Computed values

According to LDA, Zr5NbAu2 (P-4m2) (remark: doubtful: it includes the strain energy of another functional's geometry) has an energy of mixing ΔE_mix (reference states: Nb3Au and Zr3Au, both in space group Pm-3n) of -5.782 meV per atom.